Hf3V3GeSi2 (P-62m) by LDA → formation energy per atom -0.62 eV per atom
Hf₃B₄ (Immm, #71), at a pressure of 10 GPa by r2SCAN → calculated E_gap 0.00 eV
ZrCuF₆ (P3̄, #147) by PBEsol+DMFT → max. long-lived d moment (PM state) 0.967 μ_B, instantaneous d-shell moment (maximum over sites) 0.984 μ_B
HfCu (Pm3̄m, #221) by PBEsol → electronic DOS in a window of about ±0.2 eV centered on the Fermi energy 1.436 states/eV per atom, average band velocity magnitude at E_F 2.621 10⁵ m/s, Hill shear modulus 29.42 GPa, VRH Young's modulus 82.58 GPa, elastic stiffness constant C11 160.2 GPa, elastic stiffness constant C12 133.5 GPa
ordered Sr₀.₅Ca₀.₅F₂ (P4/mmm, #123), -3% (001) biaxial strain, out-of-plane dimension fixed by PBEsol → hole effective mass m_h* harmonically averaged over directions 2.171 m₀, strain energy E_s 16.42 meV per atom, average in-plane normal stress (+ tensile, − compressive) -6.445 GPa
Cd₃Au₄Zr₂ (P3̄m1, #164) by HSE06 → formation energy per atom -0.38 eV per atom
CdB₂O₄ (Cccm, #66) by r2SCAN-L → calculated direct gap E_g,dir 3.377 eV
Cd₂BeSSe₂ (Cm, #8) by optB86b-vdW (remark: doubtful: it includes the strain energy of another functional's geometry) → formation energy per atom -0.69 eV per atom
Sc₂ZnGeO₆ (P4/mmm, #123), constrained to the ZnIn₂GeO₆ lattice by r2SCAN → average distance from each atom to its closest neighbor 1.989 angstrom, mean bond length between the Sc site and its 12 nearest neighbours 2.694 angstrom
Hf2InN (P63/mmc) by TPSS → calculated E_gap 0.00 eV
NO₂ (P1̄, #2) by HSE06+D3 (remark: doubtful) → hole effective mass m_h* harmonically averaged over directions 1.611 m₀
ordered Ge₀.₇₅Sn₀.₂₅S₀.₂₅Se₀.₇₅ (Cm, #8) by PBEsol → cell volume per atom 22.4 Å³ per atom